Formula & Space group & System & Functional & Result \\
\hline
Zr3Co3Zn2Hg & Amm2 & Pm order with 50% unlike pairs & DFT-PBEsol & average DOS within approximately ±0.4 eV of the Fermi level 0.878 states/eV per atom; spin polarization around the Fermi energy -3.82 %; highest spin moment of any atom 0.359 μB; energy measured from that of the Amm2 ordering with an unlike-pair fraction of 33% 4.561 meV per atom \\
ordered ZrSe0.5S0.5 & P21/m, #11 & - & DFT-PBEsol & average DOS within approximately ±0.4 eV of the Fermi level 0.589 states/eV per atom; energy per atom referenced to the Imma atomic arrangement -19.27 meV per atom \\
Au6CrIn & P4/mmm, #123 & spin polarisation off & WC & average DOS within approximately ±0.4 eV of the Fermi level 1.117 states/eV per atom \\
Co2Ni5Rh4 & P-1, #2 & - & DFT-PBEsol & average DOS within approximately ±0.4 eV of the Fermi level 1.470 states/eV per atom; spin polarization around the Fermi energy -20.58 %; highest spin moment of any atom 1.775 μB \\
Se6TaTe2Ti3 & P-6m2, #187 & - & HSE06+D3(BJ) & average DOS within approximately ±0.4 eV of the Fermi level 0.417 states/eV per atom \\
SnTe10Zr & Amm2, #38 & - & rev-vdW-DF2 & average DOS within approximately ±0.4 eV of the Fermi level 0.434 states/eV per atom \\
Ni5Pt7 & Pmm2, #25 & ε_biax = -2% in the (010) plane & HSE12 & average DOS within approximately ±0.4 eV of the Fermi level 0.298 states/eV per atom; spin polarization around the Fermi energy -7.62 %; highest spin moment of any atom 1.413 μB \\
AlAs2In5N4 & P3m1, #156 & same cell size and shape as In5AlN4P2 & OFR2 & average DOS within approximately ±0.4 eV of the Fermi level 0.131 states/eV per atom \\